We ran PBE0@PBE on W₂MoS₆ (P3m1) (-1.5% (0001) biaxial strain) and found that its calculated bandgap energy is 2.23 eV.
When a two-dimensional crystal of SnSe₂ is calculated with rev-vdW-DF2, the calculated bandgap energy is 0.69 eV.
We ran GGA-PBEsol on AgNi₂Al (F4̄3m) (3 GPa) and found that its calculated bandgap energy is 0.00 eV.
We ran HSE06@PBE on Ga₃AlP₃As (Cm) (+3% (010) biaxial strain) and found that its calculated bandgap energy is 1.79 eV.
We ran HSE06@PBE on Al₄P₃As (Cm) (-1.2% [010] uniaxial strain) and found that its calculated bandgap energy is 2.05 eV.
When HfTiV2Si4 (Pm) (+4.5% shear strain between [100] and [010]) is calculated with PW91, the calculated bandgap energy is 0.00 eV.
When InScO₃ (P6₃/mmc) (-0.5% (0001) biaxial strain) is calculated with GGA-PBE, the calculated bandgap energy is 2.51 eV.
We ran DFT-LDA on WRh₃ (P6₃/mmc) (+2% (0001) biaxial strain) and found that its calculated bandgap energy is 0.00 eV.
When BaSrHf₂O₆ (P4/mmm) (uniaxial [110] strain of +2%, laterally clamped) is calculated with HSE06@PBE, the calculated bandgap energy is 5.33 eV.
We ran PBEsol+D3(BJ) on 2H-CuAlO₂ (P6₃/mmc) (+2.4% (0001) biaxial strain) and found that its calculated bandgap energy is 2.02 eV.
We ran PBE0@PBE on CaCdSi₂O₆ (C2/c) (constrained to the CaZnSi₂O₆ lattice) and found that its calculated bandgap energy is 6.61 eV.
When MnFeCoNi (Pmm2) (+1.6% biaxial strain in the (001) plane, other dimensions held) is calculated with r2SCAN+rVV10, the calculated bandgap energy is 0.00 eV.